Computed values

Task: estimate the r2SCAN+U result for brackebuschite (Pb₂MnV₂O₈(OH)).
Answer: mean Bader charge (Pb) 1.54 e, mean Bader charge (Mn) 1.89 e, mean Bader charge (V) 2.26 e, mean Bader charge (O) -1.13 e and mean Bader charge (H) 0.64 e

Q: What does r2SCAN meta-GGA give for MoMnPt₁₄ [P4/mmm, tetragonal]?
A: The mean Bader charge (Mo) is 1.32 e, the mean Bader charge (Mn) is 1.13 e and the mean Bader charge (Pt) is -0.18 e.

Task: estimate the r2SCAN meta-GGA result for MnGeOS [P4/nmm, tetragonal].
Answer: mean Bader charge (Mn) 1.50 e, mean Bader charge (Ge) 0.79 e, mean Bader charge (O) -1.34 e and mean Bader charge (S) -0.95 e

Task: estimate the r2SCAN meta-GGA result for Cr₄GeAsN₂ [P-6m2, hexagonal].
Answer: mean Bader charge (Cr) 1.20 e, mean Bader charge (Ge) -0.69 e, mean Bader charge (As) -0.89 e and mean Bader charge (N) -1.61 e